crystal & case & method & remark & result \\
\hline
amorphous In-Ga mixed oxide with a molar In-to-Ga ratio of 1:2 & Ga atom (neighbours O at 1.87, 1.88 and 1.95 Å; H at 2.19 Å; nearest metal Ga at 2.72 Å; 1.77 Å from the defect) with the most spin in its sphere at an O vacancy holding one H (charge 0; as H on metal; the missing O was bonded to 2 In and 2 Ga; nearest metals Ga at 1.8 Å, In at 2.0 Å, In at 2.3 Å, Ga at 2.5 Å and Ga at 3.7 Å) & LAK on r2SCAN geometries & not checked against measurements; a learned potential made the glass; it may ionize in a larger cell; the isotropic part lacks core polarization; this form is never the stable one in HSE06 & isotropic hyperfine parameter for ⁶⁹Ga 3986 MHz; ⁶⁹Ga hyperfine tensor eigenvalue closest to zero 3907 MHz; ⁶⁹Ga hyperfine coupling Ayy (intermediate-magnitude principal value) 3909 MHz; ⁶⁹Ga hyperfine tensor eigenvalue of greatest magnitude 4142 MHz \\
Ga2O3 in the amorphous phase & Ga atom (neighbours O at 1.88, 1.91 and 1.91 Å; nearest metal Ga at 3.00 Å; 3.88 Å from the defect) with the most spin in its sphere at an O vacancy holding one H (charge 0; as H on metal; the missing O was bonded to 3 Ga; nearest metals Ga at 1.9 Å, Ga at 2.1 Å, Ga at 2.1 Å, Ga at 3.1 Å and Ga at 3.6 Å) & r²SCAN & not checked against measurements; a learned potential made the glass; this method's Ga and In couplings were 30 to 70% too small in two measured radicals; the isotropic part lacks core polarization; this form is never the stable one in HSE06 & isotropic hyperfine parameter for ⁶⁹Ga 4237 MHz; ⁶⁹Ga hyperfine tensor eigenvalue closest to zero 4177 MHz; ⁶⁹Ga hyperfine coupling Ayy (intermediate-magnitude principal value) 4181 MHz; ⁶⁹Ga hyperfine tensor eigenvalue of greatest magnitude 4353 MHz \\
In-Ga-Zn oxide (amorphous, 1:1:4 metal atomic ratio) & Ga atom (neighbours O at 1.86, 1.87 and 1.89 Å; nearest metal Zn at 2.90 Å; 1.8 Å from the defect) with the most spin in its sphere at an O vacancy holding one H (charge 0; as H on metal; the missing O was bonded to 1 Ga and 2 Zn; nearest metals Zn at 1.7 Å, Ga at 1.8 Å, Zn at 2.1 Å, Zn at 3.1 Å and Zn at 3.2 Å) & LAK on r2SCAN geometries & not checked against measurements; a learned potential made the glass; it may ionize in a larger cell; the isotropic part lacks core polarization; this form is never the stable one in HSE06 & isotropic hyperfine parameter for ⁶⁹Ga 2938 MHz; ⁶⁹Ga hyperfine tensor eigenvalue closest to zero 2859 MHz; ⁶⁹Ga hyperfine coupling Ayy (intermediate-magnitude principal value) 2861 MHz; ⁶⁹Ga hyperfine tensor eigenvalue of greatest magnitude 3095 MHz \\
amorphous Ga-Zn mixed oxide with a molar Ga-to-Zn ratio of 5:1 & Ga atom (neighbours O at 1.83, 1.86 and 2.02 Å; H at 1.95 Å; nearest metal Ga at 2.59 Å; 1.85 Å from the defect) with the most spin in its sphere at an O vacancy holding one H (charge 0; as H on metal; the missing O was bonded to 3 Ga; nearest metals Ga at 1.8 Å, Ga at 1.9 Å, Ga at 2.5 Å, Ga at 3.0 Å and Zn at 3.0 Å) & LAK on r2SCAN geometries & not checked against measurements; a learned potential made the glass; the isotropic part lacks core polarization; this form is never the stable one in HSE06 & isotropic hyperfine parameter for ⁶⁹Ga 1550 MHz; ⁶⁹Ga hyperfine tensor eigenvalue closest to zero 1474 MHz; ⁶⁹Ga hyperfine coupling Ayy (intermediate-magnitude principal value) 1482 MHz; ⁶⁹Ga hyperfine tensor eigenvalue of greatest magnitude 1693 MHz \\
amorphous Ga-Zn mixed oxide with a molar Ga-to-Zn ratio of 1:2 & Ga atom (neighbours O at 1.85, 1.89, 2.04 and 2.12 Å; H at 1.68 Å; nearest metal Zn at 2.92 Å; 1.68 Å from the defect) at an O vacancy holding one H (charge 0; as H on metal; the missing O was bonded to 1 Ga and 3 Zn; nearest metals Ga at 2.0 Å, Zn at 2.0 Å, Zn at 2.5 Å, Zn at 2.5 Å and Zn at 2.8 Å) & r²SCAN & not checked against measurements; a learned potential made the glass; this method's Ga and In couplings were 30 to 70% too small in two measured radicals; the isotropic part lacks core polarization; this form is never the stable one in HSE06 & isotropic hyperfine parameter for ⁶⁹Ga 40.3 MHz; ⁶⁹Ga hyperfine tensor eigenvalue closest to zero 36.5 MHz; ⁶⁹Ga hyperfine coupling Ayy (intermediate-magnitude principal value) 36.8 MHz; ⁶⁹Ga hyperfine tensor eigenvalue of greatest magnitude 47.6 MHz \\
amorphous In-Ga oxide (In:Ga = 3:1) & metal with the most spin at an O vacancy (charge +1) & r²SCAN & not checked against measurements; a learned potential made the glass; this method's Ga and In couplings were 30 to 70% too small in two measured radicals; the isotropic part lacks core polarization; such forms are almost never the stable ones; some sites may ionize in a larger cell & mean isotropic ⁶⁹Ga HFC over 10 sites where that is Ga 1576 MHz; lowest isotropic ⁶⁹Ga hyperfine coupling constant among 10 sites where that is Ga 991 MHz; highest isotropic ⁶⁹Ga hyperfine coupling constant among 10 sites where that is Ga 2249 MHz; 1σ of the ⁶⁹Ga Fermi-contact hyperfine coupling across 10 sites where that is Ga 423 MHz \\
low-density non-crystalline InGaZnO4 (mass density 5.24 g/cm³) & Ga atom (neighbours O at 1.84, 1.84 and 1.89 Å; nearest metal Zn at 2.83 Å; 1.85 Å from the defect) with the most spin in its sphere at an O vacancy holding one H (charge 0; as H on metal; the missing O was bonded to 2 In, 1 Ga and 1 Zn; nearest metals Zn at 1.7 Å, Ga at 1.9 Å, In at 2.3 Å, In at 2.6 Å and In at 3.9 Å) & HSE06 on r2SCAN geometries & not checked against measurements; a learned potential made the glass; this method's Ga and In couplings were 30 to 70% too small in two measured radicals; the isotropic part lacks core polarization; this form is never the stable one in HSE06 & isotropic hyperfine parameter for ⁶⁹Ga 1651 MHz; ⁶⁹Ga hyperfine tensor eigenvalue closest to zero 1588 MHz; ⁶⁹Ga hyperfine coupling Ayy (intermediate-magnitude principal value) 1589 MHz; ⁶⁹Ga hyperfine tensor eigenvalue of greatest magnitude 1775 MHz \\